{"formula": "MoW₂Si₆", "sg": "Immm", "xc": "DFT-PBEsol", "electronic density of states near the Fermi level (within about 0.4 eV) [states/eV per atom]": 0.135}
{"formula": "Ga₂In₂As₂SbP", "sg": "Pm", "xc": "optB88-vdW", "E_f [eV per atom]": -0.22}
{"formula": "BiSbBr₆", "sg": "R3", "case": "2D sheet, 2-layer", "xc": "PBE+D3(BJ)", "VBM depth below vacuum [eV]": 6.71}
{"formula": "In₄PAs₂Sb", "sg": "Cmmm", "xc": "DFT-PBE", "remark": "doubtful: it includes the strain energy of another functional's geometry", "E_f [eV per atom]": -0.01}
{"formula": "α-tin monoxide", "case": "In on the Sn site, x_In = 25%", "xc": "DFT (LDA)", "electronic density of states near the Fermi level (within about 0.4 eV) [states/eV per atom]": 0.165}
{"formula": "Ge₂SiC", "sg": "P3m1", "case": "neutral Ge-on-Si antisite defect (next to 4 C), 32-atom host supercell, chemical potentials taken from the elemental phases", "xc": "DFT-PBEsol", "energy of formation [eV]": 0.60}
{"formula": "B2NAs", "sg": "C2/m", "case": "O substituting for N, under +3% of biaxial strain in the (010) plane (on the ordered crystal's own axes), 12.5% O", "xc": "PBEsol+D3(BJ)", "electronic density of states near the Fermi level (within about 0.4 eV) [states/eV per atom]": 0.112}
{"formula": "NiVP", "sg": "F4̄3m", "xc": "DFT-PBE", "magnetic moment per atom [μ_B/atom]": 0.62}
{"formula": "Sn₂Si₃C₄Ge", "sg": "Cm", "case": "N on the C site (site 4 of 4), substituted fraction x = 1/12", "xc": "DFT-PBEsol", "electronic density of states near the Fermi level (within about 0.4 eV) [states/eV per atom]": 0.169}
{"formula": "HfPbSrBaO₆", "sg": "F4̄3m", "xc": "MACE-MPA-0 (machine-learned potential)", "volume [Å^3/atom]": 15.2}
{"formula": "TaPb₂AlO₆", "sg": "Pmm2", "case": "neutral O vacancy defect (site 2 of 5), supercell size: 40 atoms", "xc": "LAK", "calculated largest gap near E_F [eV]": 1.654, "calculated highest occupied to lowest unoccupied eigenvalue gap [eV]": 0.059}
{"formula": "NbTaN₂", "sg": "P6̄m2", "xc": "PET-MAD-S 1.6 (machine-learned potential)", "incompressibility [GPa]": 258}